First-principles data

At the LAK + Landauer transport level, S replacing Ni at a (111) twin boundary in NiSi (MnP-type) (0.88 solute atoms per nm²) (remark: the same calculation in r2SCAN missed its lab check on pure metals' clean boundaries; may not be converged) shows an excess specific resistance relative to the clean boundary of -0.040 fΩ m², a resistance–area product (RA) of 1.58 fΩ m², a 1 − T̄ (T̄ = mean electron transmission probability) of 49.0 % and a ballistic Landauer conductance per unit area of 0.3095 ×10¹⁵ S/m².
According to PBEsol + Landauer transport, Al segregated to the Σ3 (111)[1-10] symmetric tilt GB in body-centred cubic Mo (substituting for Mo, 1.45 solute atoms per nm²) (remark: the same calculation in r2SCAN missed its lab check on pure metals' clean boundaries; may not be converged) has an excess specific resistance relative to the clean boundary of 0.043 fΩ m², a resistance–area product (RA) of 0.815 fΩ m², a 1 − T̄ (T̄ = mean electron transmission probability) of 50.5 % and a ballistic Landauer conductance per unit area of 0.6198 ×10¹⁵ S/m².
At the LAK + Landauer transport level, the hcp Ru (11-22)[1-100] symmetrical tilt grain boundary containing N (interstitial, 4.23 solute atoms per nm²) (remark: the same calculation in r2SCAN missed its lab check on pure metals' clean boundaries; may not be converged) shows an excess specific resistance relative to the clean boundary of 0.148 fΩ m², a resistance–area product (RA) of 0.542 fΩ m², a 1 − T̄ (T̄ = mean electron transmission probability) of 47.7 % and a ballistic Landauer conductance per unit area of 0.8802 ×10¹⁵ S/m².
At the PBEsol + Landauer transport level, Zn at the Σ5 (210)[001] symmetric tilt grain boundary in fcc Rh (substituting for Rh, 6.19 solute atoms per nm²) (remark: the same calculation in r2SCAN missed its lab check on pure metals' clean boundaries; may not be converged) shows an excess specific resistance relative to the clean boundary of 0.396 fΩ m², a resistance–area product (RA) of 0.713 fΩ m², a 1 − T̄ (T̄ = mean electron transmission probability) of 62.6 % and a ballistic Landauer conductance per unit area of 0.8772 ×10¹⁵ S/m².